Calculated properties

When Hf₃VO₈ (Pm) is calculated with PBEsol, the D_calc is 5.165 g/cm3, the mean nearest-neighbour (NN) spacing is 1.905 Å, the length of lattice vector a is 6.317 Å, the length of lattice vector b is 3.919 Å, the cell length c is 9.278 Å and the lattice parameter β (conventional cell) is 90.85 deg. We ran r2SCAN on LaTiCu₂Ni₂ (P3̄m1) and found that its D_calc is 7.215 g/cm3, its mean nearest-neighbour (NN) spacing is 2.538 Å, its length of lattice vector a is 4.083 Å, its cell length c is 6.874 Å and its average distance from the Ti site to its 12 nearest neighbors is 2.666 Å. We ran r2SCAN on YbCo2Ga2 (I4/mmm) and found that its D_calc is 9.011 g/cm3, its mean nearest-neighbour (NN) spacing is 2.479 Å, its minimum first-shell coordination distance d_min of Co is 2.317 Å and its longest Co bond length in the first coordination shell is 2.317 Å. We ran HSE06 on Cu₂ZnGeS₄ (Aem2) and found that its D_calc is 4.321 g/cm3, its mean nearest-neighbour (NN) spacing is 2.261 Å, its length of lattice vector a is 7.570 Å, its length of lattice vector b is 7.572 Å and its cell length c is 10.55 Å. As measured, Cu2ZnGeS4 (orthorhombic wurtz-stannite, Pmn21) has a density of 4.35 g/cm³ (calculated from X-ray cell). When Pd₃O₈ (R3̄) is calculated with r2SCAN, the D_calc is 6.141 g/cm3, the mean nearest-neighbour (NN) spacing is 1.655 Å, the length of lattice vector a is 6.710 Å, the cell length c is 9.306 Å and the average distance from the Pd site to its 6 nearest neighbors is 2.090 Å. We ran r2SCAN on Cu2IrAl3 (P4/mmm) and found that its D_calc is 8.461 g/cm3, its mean nearest-neighbour (NN) spacing is 2.567 Å, its length of lattice vector a is 3.002 Å, its cell length c is 8.718 Å and its average distance from the Ir site to its 14 nearest neighbors is 2.757 Å. When MoPbO₂ (P3m1) is calculated with r2SCAN+rVV10, the D_calc is 9.752 g/cm3, the mean nearest-neighbour (NN) spacing is 2.203 Å, the length of lattice vector a is 3.002 Å, the cell length c is 7.314 Å and the average distance from the Pb site to its first coordination shell is 2.449 Å. We ran r2SCAN on Ag₂CuNTe₄ (P4̄2c) and found that its D_calc is 6.566 g/cm3, its mean nearest-neighbour (NN) spacing is 2.415 Å, its length of lattice vector a is 6.305 Å and its cell length c is 10.23 Å.